ωB97X-D3(BJ) predicts that gaseous Cr(CO)5(NH3)⁻ (doublet, in loosely held pieces, anion of: amminepentacarbonylchromium) has a Hirshfeld charge q(Cr) of 0.14 e and a Cr Hirshfeld spin population of 0.29.